When C on Si's site next to Mg on Si's site in 4H-SiC (P63mc) (4H polytype, charge 0, C1 but nearly Cs symmetry, local vibrational mode: the 2nd highest of 4) is calculated with HSE06 at r2SCAN's lattice (remark: the ground state's spin is unsure; may lie within the host's longitudinal optical band), the wave number within the harmonic approximation is 1006 cm⁻¹.